First-principles data

- tantalum nitride Ta3N5 (space group #63), Cu_{Ta}, Wyckoff position 8f, coordinated by 6 N at 2.09 Å on average: HSE06 distance from the Cu atom to its nearest neighbour, N (charge -4) 1.93 Å, displacement of the Cu atom from the lattice site (charge -4) 0.22 Å
- wurtzite GaN, Cu_{Ga}: DD-RSH-CAM distance from the Cu atom to its nearest neighbour, N (charge +1) 1.90 Å, displacement of the Cu atom from the lattice site (charge +1) 0.05 Å, distance from the Cu atom to its nearest neighbour, N (charge 0) 1.95 Å, displacement of the Cu atom from the lattice site (charge 0) 0.18 Å, distance from the Cu atom to its nearest neighbour, N (charge -1) 1.97 Å, displacement of the Cu atom from the lattice site (charge -1) 0.03 Å
- yttrium aluminum nitride YAl3N4 (space group #8), Cu_{Y}, chemically ordered alloy: r²SCAN (remark: this charge state isn't settled) distance from the Cu atom to its nearest neighbour, N (charge +2) 1.90 Å, displacement of the Cu atom from the lattice site (charge +2) 0.54 Å